Simulation summary

Calculations on YbB$_4$O$_7$ (space group Pmn2$_1$) with r2SCAN with spin–orbit coupling yield a spin-splitting energy ΔE (VB) of 6 meV, a CB spin splitting of 0.00 meV and a conduction band spin splitting parameter α$_c$ of 0.07 eV Å.

With r2SCAN with spin–orbit coupling, we obtain for AcPb$_2$KCl$_8$ (space group Pmmm) a spin-splitting energy ΔE (VB) of 0.00 meV, a linear-in-k valence-band spin-splitting parameter of 0.00 eV Å, a CB spin splitting of 0.00 meV and a conduction band spin splitting parameter α$_c$ of 0.00 eV Å.